DFT results

Ni2InBi (No. 31), under uniaxial strain of +2.4% in the [010] direction
functional: GGA-PBE
atomic volume: 18.2 Å³ per atom

In5Sn (R32)
functional: PBE+SOC
atomic volume: 27.7 Å³ per atom